Calculated properties

bulk GaN (P63mc) in which cadmium occupies 2.78% of the gallium positions (impurity density 1.2×10²¹ cm⁻³), periodic array of neutral dopants, at the undoped r2SCAN lattice, no spin-orbit coupling by r2SCAN (remark: not checked against measurements; its carriers are neither clearly free nor bound) -> shift of the conduction band edge on doping (aligned at the host's cores) 0.029 eV, spectral weight kept by the conduction band edge 99 %, share of the conduction band edge on Cd 1.4 %, spin splitting of the conduction band edge (minority minus majority) 0.020 eV
2H-MoSe2 (P63/mmc) doped on the Se site to N/(N + Se) = 6.25% (2.0×10²¹ cm⁻³), bulk layered crystal, periodic array of neutral dopants, at the undoped r2SCAN+rVV10 lattice, no spin-orbit coupling by LAK on r²SCAN+rVV10 geometries (remark: not checked against measurements; its carriers are neither clearly free nor bound) -> shift of the conduction band edge on doping (aligned at the host's cores) 0.139 eV, spectral weight kept by the conduction band edge 82 %, share of the conduction band edge on N 0.5 %
Ga-doped 3C-SiC (F-43m) with 3.7% of the C sites substituted (1.8×10²¹ cm⁻³), periodic array of neutral dopants, at the undoped r2SCAN lattice, no spin-orbit coupling by LAK on r²SCAN geometries (remark: not checked against measurements) -> shift of the conduction band edge on doping (aligned at the host's cores) 0.011 eV, spectral weight kept by the conduction band edge 95 %, share of the conduction band edge on Ga 4.2 %, spin splitting of the conduction band edge (minority minus majority) 0.017 eV